First-principles data

Q: What does optB88-vdW//rev-vdW-DF2 give for the reaction Ru(Me-amd)(CO)* → Ru(CO)* + Me-amd* on Ru(10-11) (Me-amd: N,N'-dimethylacetamidinate) (remark: this method puts whole depositions too far uphill; close to its periodic image, so may depend on the cell's size)?
A: The ΔE_r (each adsorbed species calculated separately) is -0.24 eV.